When CuInW<sub>2</sub>O<sub>8</sub> in P2, no. 3 is calculated with r2SCAN (remark: doubtful: it includes the strain energy of another functional's geometry), the heat of formation is -2.0 eV per atom.

We ran PBEsol on ZrCuSn<sub>2</sub> in P4/nmm, no. 129 and found that its heat of formation is -0.4 eV per atom.

When Si<sub>5</sub>C<sub>4</sub>Ge in Cm, no. 8 is calculated with SCAN (remark: doubtful: it includes the strain energy of another functional's geometry), the heat of formation is 0.2 eV per atom.

When CoFe in R-3m, no. 166 is calculated with r2SCAN (remark: doubtful: it includes the strain energy of another functional's geometry), the heat of formation is 0.0 eV per atom.

When HfCoPtSi<sub>2</sub> in Cmme, no. 67 is calculated with PET-OMat-S (machine-learned potential), the heat of formation is -0.8 eV per atom.

When Fe<sub>5</sub>B<sub>2</sub>Sn in I4/mcm, no. 140 is calculated with PBE, the heat of formation is -0.1 eV per atom.

When Ti6IrAu in Pm-3 is calculated with WC (remark: doubtful: it includes the strain energy of another functional's geometry), the heat of formation is -0.5 eV per atom.

We ran MACE-MPA-0 (machine-learned potential) on LaYLuScO6 in R3 and found that its heat of formation is -3.6 eV per atom.

We ran PBE+U on EuPtCd in Pnma and found that its heat of formation is -0.7 eV per atom.

When K<sub>3</sub>ClBr<sub>2</sub> in P3m1, no. 156 (P3m1 order with 12% unlike pairs) is calculated with PBEsol, the heat of formation is -1.9 eV per atom.

When MoCo<sub>2</sub> in Fd-3m, no. 227 is calculated with RPBE (remark: doubtful: it includes the strain energy of another functional's geometry), the heat of formation is 0.1 eV per atom.

We ran r2SCAN on Cd<sub>2</sub>ZnSSe<sub>2</sub> in I-4m2, no. 119 and found that its heat of formation is -0.8 eV per atom.

When Au<sub>3</sub>Bi<sub>2</sub>PS<sub>6</sub> in P-3m1, no. 164 is calculated with MACE-MPA-0 (machine-learned potential), the heat of formation is 0.1 eV per atom.

When ScCr<sub>5</sub>Sn<sub>2</sub>C<sub>2</sub> in I4/mmm, no. 139 is calculated with PBE, the heat of formation is 0.0 eV per atom.

We ran PET-MAD-S 1.6+D3(BJ) (machine-learned potential) on InB<sub>7</sub>N<sub>8</sub> in Cmm2, no. 35 and found that its heat of formation is -0.9 eV per atom.

We ran LAK on ZrNbTi2O8 in C222 (remark: doubtful: it includes the strain energy of another functional's geometry) and found that its heat of formation is -3.4 eV per atom.